Computed values

At the PBEsol on r2SCAN+rVV10 geometries level, a freestanding Hf₀.₅Zr₀.₅O₂ membrane with (001) faces and 6 cation layers, derived from the monoclinic P21/c polymorph (Hf and Zr in alternate planes, 2×1 cell, bare, doped with 2 Sm for Hf and 1 O vacancy per 53 Å² cell, dopants in the middle layers) (remark: not checked against measurements; includes a rearrangement of a face) shows a Sm solution energy with bixbyite Sm₂O₃ as source and monoclinic HfO₂ as sink of 0.465 eV per Sm.